| formula | case | theory | remark | conduction band minimum minus the (+1/-1) transition level from the lowest formation energy over sites in each charge state (only the hydride included for -1) [eV] | (+1/-1) charge transition level below the conduction band minimum, between the most stable site of each charge state [eV] |
|---|---|---|---|---|---|
| H interstitial in low-density amorphous InGaZnO₄ (5.24 g/cm³) | S4 (168-atom structural model) | HISS | a learned potential made the glass; not checked against measurements | -0.37 | -0.03 |